DFT results

| Formula | Case | Theory | Remark | Result |
|---|---|---|---|---|
| amorphous-phase InGaZnO4 | In atom (bonded to 5 O; to 6 O without the defect; 3.27 Å from the defect) at an O vacancy holding one H (charge -1; as H on metal; the missing O was bonded to 2 In and 1 Zn; nearest metals In at 1.9 Å, Zn at 2.2 Å, In at 2.2 Å, Ga at 3.3 Å and Ga at 3.6 Å) | LAK on r2SCAN geometries | such values missed their lab check, which had only other elements; a learned potential made the glass; it may ionize in a larger cell; metals trap two of the electrons, and in HSE06 such forms are almost never as stable as charge +1; includes a lasting rearrangement of the glass | ¹¹⁵In quadrupole coupling C_Q (eQV_zz/h) -174 MHz |
| amorphous indium-gallium oxide (3:1 In:Ga) | In atom (bonded to 6 O at 2.03 to 2.36 Å), defect-free, quenched sample 3 | LAK on r2SCAN geometries | such values missed their lab check, which had only other elements; a learned potential made the glass | ¹¹⁵In quadrupole coupling C_Q (eQV_zz/h) -366 MHz |
| amorphous indium-gallium oxide (1:1 In:Ga) | In atom (with a share of the trapped electrons; neighbours O at 2.11, 2.20, 2.27 and 2.41 Å; nearest metal In at 2.93 Å; 3.32 Å from the defect) at interstitial H (charge -1; as a hydroxyl; nearest metals Ga at 2.5 Å, In at 2.6 Å, Ga at 2.8 Å, In at 3.2 Å and In at 3.3 Å) | r2SCAN meta-GGA | such values missed their lab check, which had only other elements; a learned potential made the glass; metals trap two of the electrons, and in HSE06 such forms are almost never as stable as charge +1 | ¹¹⁵In quadrupole coupling C_Q (eQV_zz/h) 302 MHz; η_Q 0.13 |
| amorphous-phase In2O3 | In atom (bonded to 5 O; 3.51 Å from the defect) at an O vacancy holding one H (charge +1; as H on metal; the missing O was bonded to 4 In; nearest metals In at 2.0 Å, In at 2.1 Å, In at 2.4 Å, In at 2.4 Å and In at 3.7 Å) | LAK on r2SCAN geometries | such values missed their lab check, which had only other elements; a learned potential made the glass | ¹¹⁵In quadrupole coupling C_Q (eQV_zz/h) 270 MHz |
| amorphous In-Zn oxide (In:Zn = 1:3) | In atom (bonded to 6 O; 2.53 Å from the defect) at interstitial H (charge +1; as a hydroxyl; nearest metals Zn at 2.4 Å, Zn at 2.4 Å, Zn at 2.4 Å, In at 2.5 Å and In at 2.7 Å) | r2SCAN meta-GGA | such values missed their lab check, which had only other elements; a learned potential made the glass | ¹¹⁵In quadrupole coupling C_Q (eQV_zz/h) -212 MHz; η_Q 0.85 |
| amorphous In-Ga-Zn oxide (In:Ga:Zn = 3:1:2) | In atom (bonded to 5 O at 2.14 to 2.24 Å), defect-free, quenched sample 1 | LAK on r2SCAN geometries | such values missed their lab check, which had only other elements; a learned potential made the glass | ¹¹⁵In quadrupole coupling C_Q (eQV_zz/h) 218 MHz |
| amorphous In-Ga-Zn oxide (In:Ga:Zn = 4:2:3) | In atom (bonded to 4 O at 2.03 to 2.12 Å), defect-free, quenched sample 3 | HSE06 on r2SCAN geometries | such values missed their lab check, which had only other elements; a learned potential made the glass | ¹¹⁵In quadrupole coupling C_Q (eQV_zz/h) 355 MHz |
| amorphous mixed oxide of indium, gallium and zinc in the atomic proportions 2:1:1 | In atom (bonded to 5 O and 1 H; to 5 O without the defect; 1.78 Å from the defect) at an O vacancy holding one H (charge -1; as H on metal; the missing O was bonded to 1 In, 1 Ga and 2 Zn; nearest metals In at 1.8 Å, Zn at 2.0 Å, Zn at 2.3 Å, Ga at 2.7 Å and Ga at 3.5 Å) | LAK on r2SCAN geometries | such values missed their lab check, which had only other elements; a learned potential made the glass; it may ionize in a larger cell; metals trap two of the electrons, and in HSE06 such forms are almost never as stable as charge +1 | ¹¹⁵In quadrupole coupling C_Q (eQV_zz/h) -303 MHz |
| amorphous In-Ga-Zn oxide (In:Ga:Zn = 10:1:1) | In atom (with a share of the trapped electrons; neighbours O at 2.06, 2.14 and 2.19 Å; nearest metal In at 3.07 Å; 3.76 Å from the defect) at interstitial H (charge -1; as a hydroxyl; nearest metals In at 2.6 Å, In at 2.7 Å, In at 2.7 Å, In at 2.8 Å and In at 2.9 Å) | LAK on r2SCAN geometries | such values missed their lab check, which had only other elements; a learned potential made the glass; it may ionize in a larger cell; metals trap two of the electrons, and in HSE06 such forms are almost never as stable as charge +1 | ¹¹⁵In quadrupole coupling C_Q (eQV_zz/h) -195 MHz; η_Q 0.52 |
| amorphous indium-zinc oxide (5:1 In:Zn) | In atom (bonded to 5 O at 2.05 to 2.18 Å), defect-free, quenched sample 2 | r2SCAN meta-GGA | such values missed their lab check, which had only other elements; a learned potential made the glass | ¹¹⁵In quadrupole coupling C_Q (eQV_zz/h) 191 MHz; η_Q 0.83 |